Calculated properties

a-In-Ga-O (cation ratio In:Ga = 1:2), H atom (neighbours Ga at 1.70 Å (which has 4 O), In at 1.99 Å (5 O); nearest O at 2.50 and 2.50 Å) at an O vacancy holding one H (charge -1; as H on metal; the missing O was bonded to 3 In and 1 Ga; nearest metals Ga at 1.8 Å, In at 2.2 Å, In at 2.4 Å, In at 2.7 Å and Ga at 2.8 Å)
functional: LAK on r2SCAN geometries
remark: such values missed their lab check, which had only other elements; a learned potential made the glass; metals trap two of the electrons, and in HSE06 such forms are almost never as stable as charge +1; includes a lasting rearrangement of the glass
²H quadrupole coupling C_Q (eQV_zz/h): 0.071 MHz
asymmetry parameter η of the electric field gradient tensor: 0.07

InGaZnO<sub>4</sub> (amorphous), H atom (neighbours Zn at 1.62 Å (which has 3 O), In at 1.91 Å (4 O); nearest O at 2.45 and 2.58 Å) at an O vacancy with one H 4.0 Å away (charge -1; as H on metal; the missing O was bonded to 1 In, 1 Ga and 1 Zn; the metals nearest to the vacant site are Ga at 1.4 Å, In at 1.7 Å, Zn at 2.2 Å, Zn at 3.3 Å and In at 3.5 Å)
functional: HSE06 on r2SCAN geometries
remark: such values missed their lab check, which had only other elements; a learned potential made the glass; metals trap two of the electrons, and in HSE06 such forms are almost never as stable as charge +1
²H quadrupole coupling C_Q (eQV_zz/h): 0.096 MHz
asymmetry parameter η of the electric field gradient tensor: 0.03